Computed values

* amorphous In-Ga-Zn oxide (In:Ga:Zn = 1:4:1), Zn atom (neighbours O at 1.91, 1.95, 1.95 and 1.99 Å; nearest metal Zn at 2.86 Å; 6.14 Å from the defect) at an O vacancy holding one H (charge 0; as H on metal; the missing O was bonded to 2 Ga; nearest metals Ga at 1.8 Å, Ga at 2.5 Å, Zn at 2.7 Å, Ga at 2.8 Å and Zn at 3.0 Å): DFT (r2SCAN) (remark: a learned potential made the glass; this form is never the stable one in HSE06) s-projected atomic spin population (PAW sphere) 0.002 electrons, p component of the local spin magnetization in the PAW sphere 0.002 electrons, d-projected spin population within the atomic PAW sphere 0.002 electrons
* bare W(110), MoCl5 adsorbed on a full inhibitor layer of butyl(dimethylamino)dimethylsilane (bound by SiMe2(nBu)(NMe2) → SiC8H20N* + ½ H2; 2.0 per nm²), 1.48 nm² cell: r²SCAN+rVV10 (remark: the inhibitors move aside, over an unknown barrier) closest approach of the molecule's Cl to any surface W atom 2.43 Å, closest approach of the molecule's Mo to any surface W atom 2.63 Å, height of the precursor Mo atom above the topmost heavy atom of the undisturbed layer -5.3 Å, net Bader charge of the adsorbed molecule -2.02 e
* gaseous CoOCl, name: chlorooxocobalt: ωB97M-V//ωB97X-D3(BJ) (remark: not checked against measurements; the double hybrid and the other functionals disagree; spin-contaminated) VIE 11.26 eV
* gaseous GaCl2(StBu): PBE0-D3(BJ) total dipole moment 3.49 D, E(HOMO) -7.62 eV, theoretical H-L gap 6.18 eV, zero-point correction 332.4 kJ/mol, standard molar entropy at 298 K 448 J/(mol K), wavenumber of the strongest IR-active mode in the harmonic approximation 438 cm^-1
* MgO(111) after surface hydroxylation, with 13.1 OH/nm² in bridging positions, O atom (in CH3O3S; bonded to S, and to 3 Mg of the surface) of the adsorbed product of the step OH* + MeSO3H → O3SMe* + H2O, coverage 1.09 per nm²: r²SCAN on r²SCAN+rVV10 geometries (remark: the product may have lower forms) ground-state partial charge on O from Bader analysis -1.46 e, QTAIM charge of O in the presence of the core hole, including the hole's charge -0.84 e, change in adsorbate Bader electron population from the ground state to the core-hole state (overestimates electron transfer) 0.12
* ligand redistribution MoF₆(g) + SiH₂I₂(g) → MoF₅I(g) + SiH₂FI(g): r²SCAN-D4//ωB97X-D3(BJ) (remark: not checked against measurements) enthalpy of reaction at 298 K -19.2 kJ/mol
* atomic chlorine occupying a subsurface interstice of nickel/silicon-terminated NiSi(010), axes b < a < c, 1.7 Cl atoms/nm², most stable site 2.15 to 4.3 Å deep: r²SCAN+rVV10 on rescaled rev-vdW-DF2 geometries (remark: the same calculation in rev-vdW-DF2 missed its lab check on pure metals; a host atom moved far off its site; metastable, as a structure with a displaced host atom lies over 1 eV lower) absorption energy of chlorine with respect to gaseous HCl minus half a molecule of H₂ (negative values are exothermic) 5.87 eV, relative energy vs. surface Cl 7.27 eV
* adsorbed acacH on Ru(0001), Hacac: acetylacetone (enol): r²SCAN+rVV10//rev-vdW-DF2 (remark: the same calculation in rev-vdW-DF2 missed its lab check on binding energies) Gibbs free energy change on adsorption (harmonic) at 200 °C and 10 Pa -0.69 eV, Gibbs free energy change on adsorption (harmonic) at 300 °C and 10 Pa -0.37 eV, Gibbs free energy change on adsorption (harmonic) at 400 °C and 10 Pa -0.06 eV
* α-cristobalite SiO2(101) with 4.9 single silanols per nm², reaction O-Hf(NEtMe)3* + MeNH2 → O-Hf(NHMe)(NEtMe)2* + HNEtMe (co-reactant's ligand exchange; following O-H* + Hf(NEtMe)4 → O-Hf(NEtMe)3* + HNEtMe; the grafted Hf is bonded to one O and one OH of the surface), 1.63 nm² cell: transition-state theory on RPBE//r²SCAN+rVV10 (remark: r2SCAN+rVV10 missed its lab check on barriers; a barrierless path may exist; a lower path may exist) log k (base 10, s⁻¹) referenced to the adsorbed state, T = 100 °C 0.9, log k (base 10, s⁻¹) referenced to the adsorbed state, T = 200 °C 3.5, log k (base 10, s⁻¹) referenced to the adsorbed state, T = 300 °C 5.1, log k (base 10, s⁻¹) referenced to the adsorbed state, T = 400 °C 6.3
* amorphous gallium zinc oxide with an atomic Ga:Zn ratio of 1:5, O atom (of a hydroxyl; neighbours Zn at 2.02 Å (which has 4 O), Zn at 2.08 Å (4 O), Zn at 2.15 Å (4 O); H at 0.973 Å; 0.97 Å from the defect) at interstitial H (charge -1; as a hydroxyl; nearest metals Zn at 2.4 Å, Zn at 2.4 Å, Zn at 2.4 Å, Ga at 2.9 Å and Zn at 2.9 Å): LAK on r²SCAN geometries (remark: such values missed their lab check; a learned potential made the glass; metals trap two of the electrons, and in HSE06 such forms are almost never as stable as charge +1) ¹⁷O C_Q -5.95 MHz, ηQ 0.20
* H atom elimination from SiH₃(SH) upon gas-phase electron capture to leave the SiH₂(SH)⁻ anion: CCSD(T)//ωB97X-D3(BJ) (remark: not checked against measurements) 0 K thermochemical threshold energy 2.09 eV
* coordination of the CN⁻ anion to [Fe(CN)₂(H₂O)₄]⁺ in water to yield neutral [Fe(CN)₃(H₂O)₃] and release one H₂O, ligand, in any protonation state: cyanide: ωB97M-V/C-PCM//B3LYP-D4 with no outer waters (remark: the same calculation in ωB97M-V/SMD missed its lab check) log10 of the stability constant at 25 °C 16.5
* N_O in amorphous In-Ga-Zn-O (In:Ga:Zn = 1:3:2), at an O site originally bonded to Ga at 1.85 Å, Ga at 1.87 Å, Ga at 1.89 Å, Fermi level at the conduction band minimum, against ½N2 and ½O2: HSE06 (relaxed in HSE06) (remark: a learned potential made the glass; not checked against measurements, and a related check on crystals missed; one site in one model) ΔEf (charge +1) 5.82 eV, ΔEf (charge 0) 4.44 eV, ΔEf (charge -1) 3.01 eV
* Si₂H₆/hydroxylated bixbyite Y₂O₃(111), bridging OH density 3.1 nm⁻², coverage 0.52 per nm², intact: ωB97M-V//r²SCAN+rVV10 (remark: not checked against measurements) ΔE_ads (negative means binding) -1.17 eV
* amorphous oxide with a metal composition of In:Ga:Zn = 4:2:3, O atom (bonded to 3 In and 1 Zn; 3.03 Å from the defect) at an O vacancy holding one H (charge -1; as H on metal; the missing O was bonded to 2 In and 2 Ga; nearest metals In at 1.5 Å, Zn at 1.7 Å, In at 2.3 Å, Ga at 2.8 Å and Ga at 3.7 Å): DFT (r2SCAN) (remark: not checked against measurements; a learned potential made the glass; metals trap two of the electrons, and in HSE06 such forms are almost never as stable as charge +1; without the cell's charged background, about 0.2 eV higher per unit of positive charge; with the core hole its sign may differ) O 1s BE shift (initial state only) vs. mean O BE of the defect-free film -0.20 eV, O 1s binding energy shift without final-state effects, relative to the same atom in the absence of the defect 0.14 eV
* gaseous GeCl3(OH), name: trichloro(hydroxy)germane: CCSD(T)//ωB97X-D3(BJ) (remark: not checked against measurements) VIE 12.03 eV, adiabatic ionization energy (AIE) 11.33 eV, E(neutral) − E(anion) with both at the neutral equilibrium geometry 0.21 eV, adiabatic electron affinity 1.52 eV, vertical detachment energy (VDE) of the anion 3.41 eV
* extra O atom at an interstitial site near the amorphous HfO₂/amorphous In₃GaZn₂O₈ interface, 0.4 Å into the amorphous In3GaZn2O8 from interface 1, bonded to 1 Hf + 1 O + 2 Zn at charge 0, bonded to 2 In + 2 Zn at charge -2, Fermi level at the VBM of amorphous In3GaZn2O8, against O2 molecules: HISS (remark: one site in one model; not converged with the cell's size; not checked against measurements) ΔEf, charge state -1 3.49 eV, ΔEf, charge state -2 4.97 eV
* amorphous HfO2 with 6.7 OH per nm², reaction O-H* + Ru(chd)(CO)3 → O-Ru(CO)3(chd·H)* (Ru(chd)(CO)3 = tricarbonyl(1,3-cyclohexadiene)ruthenium), 1.19 nm² cell, gas at 10 Pa: transition-state theory on optB88-vdW//r²SCAN+rVV10 (remark: r2SCAN+rVV10 missed its lab check on sticking probabilities; a lower path may exist; one patch of a glass that a learned potential made; with estimated vibrations) log10(k/s⁻¹) from the adsorbed state at 250 °C -7.9
* one fluorine atom incorporated on the rhodium sublattice of RhAl at 2.3 Å below the Al/Rh-terminated (110) face, F relaxes off the site: rev-vdW-DF2 (remark: metastable, as the impurity lies over 1 eV lower away from the site) signed vertical distance of F above the clean slab's top atoms -1.86 Å, off-site displacement of F 0.82 Å, d_min(F–Al) 1.99 Å, partial charge on F from Bader analysis -0.97 e, maximum host-atom displacement Δr_max 0.19 Å
* clean, 2×1-reconstructed (001) face of silicon, band of the skeletal bend at C bonded to four Si (mixed with the motion of the slab's own bonds; symmetric Si-C stretch of C bonded to four Si; one mode per cell) at the reacting site after the step SiH2Cl2(g) → SiHCl2* + H* (at the two atoms of one dimer (bare Si and bare C)), 2.4 nm² cell: r²SCAN+rVV10 (remark: the product may have lower forms) harmonic normal-mode frequency 580 cm^-1, harmonic wavenumber after deuteration (H → D) 513 cm^-1
* gas-phase reaction TiCp2(OEt)2 → TiCp2(OEt) + OEt: PBE0-D3(BJ) r(Ti-O), leaving ligand, reactant geometry 1.860 Å, overall Wiberg-Mayer bond order between the leaving ligand and the rest of the complex 0.88, relaxed bond stiffness (inverse compliance) of the bond being cleaved 241 N/m, Σq_Bader over the atoms of the leaving ligand, reactant state -0.60 e, electronic dissociation energy to unrelaxed fragments 351 kJ/mol
* Ne–Se pair (neutral atoms, isolated), lowest electronic state found, spin-unrestricted: scalar-relativistic r²SCAN excess of α over β electrons at an interatomic distance of 3 Å 2
* shorted metal-ferroelectric-metal structure of Pca2_1 HfO₂(001) with O-terminated IrO₂(100) as top and bottom electrodes, 8 cation planes thick, rutile IrO2 strained to fit the film, abrupt single-domain model, polarization counted from cubic fluorite: r²SCAN+rVV10 (remark: not checked against measurements; the electrode is strained by up to 5.1%; the film became distorted at an interface) out-of-plane zero-field polarization of the structure at the film center, relative to cubic fluorite 35.2 μC cm⁻², mid-film electric displacement 30.4 μC cm⁻², out-of-plane strain εzz in the middle of the film (vs. bulk at the same in-plane lattice constants) 0.5 %
* gaseous Y(MeCp)3, name: tris(methylcyclopentadienyl)yttrium: PBE0-D3(BJ)//ωB97X-D3(BJ) (remark: not checked against measurements; more diffuse functions might bind the anion more) adiabatic electron affinity 0.28 eV, vertical detachment energy (VDE) of the anion 0.29 eV